Simulation summary

According to DFT (PBEsol), rhombohedral Au₃InSnBi (R3) has a volume of 22.7 Å³ per atom.

According to DFT (r2SCAN), rhombohedral Li₄HgSb₂ (R3̄m) has a density of 4.319 g/cm³, a mean distance to the nearest neighbour of 2.773 Å, a lattice constant a of 4.837 Å, a lattice constant c of 26.86 Å and a mean distance from the Li site to its first shell of neighbours of 3.132 Å.

According to N12-SX, Mg3Zn3S2Te3Se (Cm) (+2% uniaxial strain along [010]) has a theoretical smallest direct gap of 2.669 eV.

According to DFT (PBEsol), tetragonal ordered AlAs₀.₂₅Sb₀.₇₅ (P4̄m2) (+2% uniaxial strain along [100], other dimensions held) has a theoretical band gap of 0.72 eV.

According to DFT (LDA), trigonal ScNi₂P₂ (P3̄m1) has a theoretical band gap of 0.00 eV.

At the DFT (r2SCAN) level, InAl3Sb4 (Pmm2) (-1.6% uniaxial strain along [100]) shows a theoretical band gap of 1.12 eV.

At the DFT (LDA) level, trigonal ordered Sn₀.₃₇₅Ge₀.₂₅Si₀.₃₇₅ (P3m1) (at 2 GPa) shows a volume of 24.7 Å³ per atom.

At the PET-OMat-S (machine-learned potential) level, rhombohedral LiSiNO (R3m) shows a shear modulus (Hill average) of 89.85 GPa, a Young's modulus (Hill average) of 215.6 GPa, an elastic constant C11 of 357.9 GPa, an elastic constant C12 of 75.66 GPa, an elastic constant C13 of 14.34 GPa and an elastic constant C33 of 208.6 GPa.

At the DFT (r2SCAN) level, CsRbAg2BrCl3 (Cm) (remark: without LO-TO splitting) shows a top optical phonon of 213 cm⁻¹.

At the DFT (r2SCAN) level, Pb2SiC (P3m1) shows a theoretical band gap of 0.00 eV.

According to r²SCAN+D4, monoclinic In₂Al₄AsP₃Sb₂ (C2) has a volume of 25.0 Å³ per atom.

According to DFT (r2SCAN), monoclinic ordered In₀.₂₅Ga₀.₅Al₀.₂₅As (C2/m) has a density of states within about 0.2 eV of the Fermi level of 0.349 states/eV per atom.